DFT results

oxygen-vacancy–sulfur complex near the interface of an amorphous La2O3 film on amorphous SiO2, 1.8 Å from interface 1 on the amorphous La2O3 side by HISS (remark: one site in one model; the passivant doesn't stay bonded at the defect; the defect moves or rebonds away from this site; includes a wider rearrangement of the stack; an unsure charge correction; its depth differs with its charge; the same calculation in HSE06 missed its lab check) => thermodynamic transition level ε(+6/+2) relative to the valence band maximum of amorphous La2O3 2.80 eV
interstitial H near the a-La2O3/a-HfO2 interface, distance to interface 1 = 2.6 Å, in a-HfO2, CN(O) = 1 at q = +1, CN(Hf) = 1 and CN(La) = 2 at q = -1 by HISS (remark: one site in one model; a metastable level in HSE06; the H stays a proton, with its electrons on the stack's own atoms; not converged with the cell's size; a charge may be bound only by the small cell; the same calculation in HSE06 missed its lab check) => thermodynamic transition level ε(+1/0) relative to the valence band maximum of amorphous La2O3 4.81 eV